formula; space group; case; theory; remark; result
LaScNb2O8; Cm; -; SevenNet-l3i5 (machine-learned potential); -; Debye temperature derived from elastic moduli 410.7 K
CrSe2; -; sheet, bilayer, parallel stacking, Se above subsurface Se; LDA; -; work function 5.8 eV
MnCuCdIn; #99; -; r2SCAN; -; "density of states within about 0.4 eV of the Fermi energy 0.396 states/eV per atom; spin polarization around the Fermi energy -41.25 %; largest atomic spin magnetic moment 3.597 μ_B"
Cd3ZnTeSSe2; Pm; 1 + 1 superlattice; PBEsol; doubtful: the cells may differ in a second way, such as a distortion that only some of them made, so their differences needn't come from the stated change; theoretical band-gap energy 0.7 eV
TaS2; -; sheet, bilayer, one layer rotated by 180°, S directly above S; r²SCAN+D3(BJ); -; "density of states within about 0.2 eV of the Fermi energy 0.512 states/eV per atom; binding energy per unit area between the two layers 0.298 J m⁻²"
Sn2S2SeTe; #156; -; optB88-vdW; -; density of states within about 0.4 eV of the Fermi energy 0.260 states/eV per atom
NaBiTeSe; #156; periodic 3/3 multilayer; PET-MAD-S 1.6+D3(BJ) (machine-learned potential); -; formation energy from the elements -0.5 eV atom⁻¹
WO2; -; sheet, bilayer, 0° twist, O at the hollow site; rev-vdW-DF2; -; ionization potential (IP) 6.5 eV
LaGdPt2Bi2; #115; periodic 1/1 multilayer; RPBE; -; largest atomic spin magnetic moment 7.084 μ_B
CsAlF4; #119; -; r2SCAN; -; theoretical band-gap energy 7.7 eV
Bi2S3; -; sheet, bilayer, 0° twist, S atop Bi; HSE06@PBE; -; theoretical Eg (direct) 1.364 eV
InSbTe3; -; sheet, two layers, parallel, Te over a deeper Te; PBE+D3; doubtful; ionization potential (IP) 4.3 eV
InAlN2; #31; -; PBE; -; volume per atom 13 Å3/atom
Hg2MgZnSe2Te2; #25; periodic 1/1 multilayer; PBE+D3(BJ); doubtful: it includes the strain energy of another functional's geometry; formation energy from the elements -0.4 eV atom⁻¹
In2SeS; -; sheet, two monolayers stacked with a 180° twist, sulfur above selenium; PET-OMAD-S+D3(BJ) (machine-learned potential); -; binding energy per unit area between the two layers 0.305 J m⁻²
ZrNBr; -; sheet, bilayer, 0° twist, Br atop Zr; PBE+D3(BJ); -; "a 3.626 Å; mean nearest-neighbour (NN) spacing 2.386 Å; separation of the outermost nuclei along the surface normal 16.32 Å; spacing d between monolayer centers in the bilayer 9.756 Å"
La3Pb; #221; -; PET-MAD-S 1.6 (machine-learned potential); -; volume per atom 33 Å3/atom
LiMg; #187; periodic 1/1 multilayer; PBEsol; doubtful; "mean nearest-neighbour (NN) spacing 3.089 Å; average bond length from Li to its 12 closest atoms 3.095 Å"
W2CrMoN4; P-3m1; 1 + 1 superlattice; PBEsol; doubtful; density of states within about 0.4 eV of the Fermi energy 0.482 states/eV per atom
CoBr2; -; sheet, bilayer, parallel stacking, Br above subsurface Br; vdW-DF2; -; "largest atomic spin magnetic moment 2.503 μ_B; binding energy per unit area between the two layers 0.288 J m⁻²"
MgFeS2O8; #38; periodic 2/2 multilayer; PBE; -; largest atomic spin magnetic moment 3.610 μ_B
MoSTe; -; sheet, bilayer, 0° twist, Te atop S; LDA; doubtful; work function 6.1 eV
TaWSi2C4; #82; periodic 1/1 multilayer; LDA; -; theoretical band-gap energy 0.0 eV
InGaSe2; -; sheet, bilayer, one layer rotated by 180°, Se directly above Se; PBEsol+D3(BJ); doubtful; E_vac − E_CBM 4.2 eV